a-HfO2 (6.7 OH/nm²), band of the antisymmetric Hf-O stretch of OH bonded to two Hf (the higher in wavenumber of 2 such; one mode per cell) at the reacting site after the step O-HfCl3* + H2O → O-HfCl2(OH)* + HCl (earlier: HfCl4 binds at O-H and loses Cl as HCl), lateral cell size 1.2 nm² / rev-vdW-DF2 (remark: one small patch, and a learned potential made the glass; the product may have lower forms) / average interatomic distance in the bonds that stretch 2.086 Å
amorphous InGaZnO4 with 6.9 OH per nm², band of the O-H stretch of OH bonded to Ga (one mode per cell) at the reacting site after the step O-MoO2Cl* + H2O → O-MoO2(OH)* + HCl (earlier: MoO2Cl2 binds at O-H and loses Cl as HCl), 1.2 nm² cell / r²SCAN+rVV10 (remark: one small patch, and a learned potential made the glass; the product may have lower forms) / average interatomic distance in the bonds that stretch 0.962 Å / longitudinal Cartesian force constant between the bonded atoms 49.7 eV/Å²
bare Ir(111), band of the symmetric N-C stretch of CH3 bonded to N (one mode per cell) at the reacting site before the step SiMe3* → SiMe2* + Me* (earlier: SiMe3(NMe2) dissociates at its bond to NMe2), 1.0 nm² cell / DFT-PBEsol / average interatomic distance in the bonds that stretch 1.464 Å
amorphous SiO2 with 4.1 OH per nm², band of the symmetric C-H stretch of CH3 bonded to O (3 modes per cell) at the reacting site after the step O-H* + Si(nPr)(OMe)3 → O-Si(OMe)3* + C3H8, 1.5 nm² cell / r²SCAN+rVV10 (remark: one small patch, and a learned potential made the glass; the product may have lower forms) / average interatomic distance in the bonds that stretch 1.093 Å / longitudinal Cartesian force constant between the bonded atoms 29.9 eV/Å²
hydroxylated monoclinic ZrO2(001) slab carrying 7.5 bridging OH groups per square nanometer, band of the O-H stretch of hydrogen-bonded OH bonded to two Zr (3 modes per cell) at the reacting site before the step O-H* + SiMe3(NMe2) → O-SiMe3* + HNMe2, lateral cell size 1.1 nm² / DFT-PBEsol / average interatomic distance in the bonds that stretch 0.994 Å
clean Rh(111), band of the N-N stretch of NH2 bonded to N and Rh (mixed with the wag of NH2 bonded to N and Rh; one mode per cell) at the reacting site after the step N2H4 → NHNH2* + H* (N2H4 dissociates at a bond to H), lateral cell size 1.0 nm² / DFT-PBEsol (remark: the product may have lower forms) / average interatomic distance in the bonds that stretch 1.434 Å
clean Ge(100)-p(2×2) with buckled dimers, band of the C-H stretch of CH3 bonded to N (the highest in wavenumber of 3 such; 3 modes per cell) at the reacting site after the step Hf(NMe2)4 → Hf(NMe2)3* + NMe2*, lateral cell size 1.3 nm² / rev-vdW-DF2 (remark: the product may have lower forms) / average interatomic distance in the bonds that stretch 1.110 Å
GaAs(110) surface with each top-layer Ga capped by one OH and each top-layer As by one H, band of the Ga-O stretch of OH bonded to Ga (6 modes per cell), lateral cell size 1.4 nm² / DFT-PBEsol / average interatomic distance in the bonds that stretch 1.820 Å
hydroxylated α-Al2O3(0001) surface with 15.3 bridging OH groups per nm², band of the O-H stretch of hydrogen-bonded OH bonded to two Al (2 modes per cell) at the reacting site before the step O-H* + Ru(EtCp)2 → O-Ru(EtCp)* + EtCpH, lateral cell size 1.4 nm² / r²SCAN+rVV10 / average interatomic distance in the bonds that stretch 0.973 Å / longitudinal Cartesian force constant between the bonded atoms 43.7 eV/Å² / H-bond contact distance between H and O 2.08 Å
clean Al(111), band of the C-O stretch of CO bonded to Ru (mixed with the C-O stretch of CO bonded to Al; the higher in wavenumber of 2 such; one mode per cell) at the reacting site after the step Ru(dmbd)(CO)3 → Ru(dmbd)(CO)2* + CO* (dmbd = 2,3-dimethylbutadiene), lateral cell size 1.1 nm² / rev-vdW-DF2 (remark: the product may have lower forms) / average interatomic distance in the bonds that stretch 1.166 Å
β-Si3N4(10-10) with 4.5 NH2/nm² and 4.5 NH/nm², band of the symmetric N-C stretch of CH3 bonded to N (3 modes per cell) at the reacting site after the step N-H* + Hf(NMe2)4 → N-Hf(NMe2)3* + HNMe2, lateral cell size 1.3 nm² / r²SCAN+rVV10 (remark: the product may have lower forms) / average interatomic distance in the bonds that stretch 1.446 Å / longitudinal Cartesian force constant between the bonded atoms 20.3 eV/Å² / contribution of the assigned motion to the band 65 %
otherwise H-saturated Si(110) surface, band of the Si-H stretch of SiH bonded to three Si (2 modes per cell) beside the reacting site before the step SiH3Cl(g) → SiH3* + Cl* (at two bonded surface atoms (bare Si and bare Si)), lateral cell size 1.3 nm² / rev-vdW-DF2 / average interatomic distance in the bonds that stretch 1.507 Å
bare Ru(0001), band of the antisymmetric Ru-C stretch of CH bonded to two C and Ru (mixed with the skeletal bend at CH bonded to two C and Ru; 2 modes per cell) at the reacting site after the step RuCp2 → C10H9Ru* + H* (RuCp2 dissociates at a C-H bond of a ring), 1.0 nm² cell / DFT-PBEsol (remark: the product may have lower forms) / average interatomic distance in the bonds that stretch 2.169 Å
hydroxylated (0001) face of La2O3 in the hexagonal phase with an areal density of 10.0 OH per nm², band of the O-H stretch of weakly hydrogen-bonded OH bonded to three La (the higher in wavenumber of 2 such; 2 modes per cell) at the reacting site after the step O-H* + HfCl4 → O-HfCl3* + HCl, lateral cell size 1.2 nm² / rev-vdW-DF2 (remark: one of several forms of this termination; the product may have lower forms) / average interatomic distance in the bonds that stretch 0.974 Å
bare In2O3(111) (bixbyite, Ia-3), band of the antisymmetric In-O stretch of O bonded to Hf and three In (mixed with the In-O stretch of O bonded to Hf and two In; one mode per cell) at the reacting site after the step HfCl4 → HfCl3* + Cl*, lateral cell size 1.8 nm² / DFT-PBEsol (remark: the product may have lower forms) / average interatomic distance in the bonds that stretch 2.204 Å
bare rutile SnO2(110), band of the symmetric Mo-O stretch of O bonded to Mo and two Sn (one mode per cell) at the reacting site after the step MoO2Cl2 → MoO2Cl* + Cl*, lateral cell size 1.3 nm² / r²SCAN+rVV10 (remark: the product may have lower forms) / average interatomic distance in the bonds that stretch 1.940 Å / longitudinal Cartesian force constant between the bonded atoms 11.3 eV/Å² / contribution of the assigned motion to the band 76 %
GaN(10-10) surface with each top-layer Ga capped by one NH2 and each top-layer N by one H, band of the antisymmetric Hf-Cl stretch of Cl bonded to Hf (mixed with the skeletal bend at Ga bonded to four N; one mode per cell) at the reacting site after the step N-H* + HfCl4 → N-HfCl3* + HCl, lateral cell size 1.0 nm² / r²SCAN+rVV10 (remark: the product may have lower forms) / average interatomic distance in the bonds that stretch 2.447 Å / longitudinal Cartesian force constant between the bonded atoms 7.3 eV/Å²
bare Mo(110), band of the symmetric Mo-C stretch of CH2 bonded to C and three Mo (mixed with the skeletal bend at CH2 bonded to C and three Mo; skeletal bend at Mo bonded to C and 10 Mo; one mode per cell) at the reacting site before the step Et* → CH2=CH2* + H* (earlier: Et is adsorbed alone), 1.1 nm² cell / rev-vdW-DF2 / average interatomic distance in the bonds that stretch 2.283 Å
bare AlN(10-10), band of the antisymmetric C-H stretch of CH3 bonded to N (mixed with the C-H stretch of CH3 bonded to N; the 3rd highest in wavenumber of 3 such; 2 modes per cell) at the reacting site after the step Hf(NMe2)4 → Hf(NMe2)3* + NMe2*, lateral cell size 0.9 nm² / HSE06-D3(BJ) (remark: the product may have lower forms) / average interatomic distance in the bonds that stretch 1.102 Å
pristine anatase TiO2(101) surface, band of the symmetric Mo-O stretch of O bonded to Mo and Ti (one mode per cell) at the reacting site after the step MoO2Cl* → MoO2* + Cl* (earlier: MoO2Cl2 dissociates at its bond to Cl), lateral cell size 1.2 nm² / rev-vdW-DF2 (remark: the product may have lower forms) / average interatomic distance in the bonds that stretch 1.807 Å
clean Cu(111), band of the C-H stretch of CH bonded to two C and Ru (5 modes per cell) at the reacting site after the step RuCp2 → Ru(C5H5)* + C5H5*, lateral cell size 0.9 nm² / rev-vdW-DF2 (remark: the product may have lower forms) / average interatomic distance in the bonds that stretch 1.089 Å